Computed values

Crystal, Symmetry, Method, Remark, Formation energy from the elements [eV per atom]
AsP5S2Sc8, Immm, PET-OMAD-S (machine-learned potential), -, -1.70
CsF6LiZr, P312, DFT-r2SCAN, -, -3.69
Cs2WO2F4, C2/m, DFT-PBEsol, -, -2.59
Al8NiPt3Ru4, I4/mmm, r2SCAN-L, doubtful: it includes the strain energy of another functional's geometry, -0.88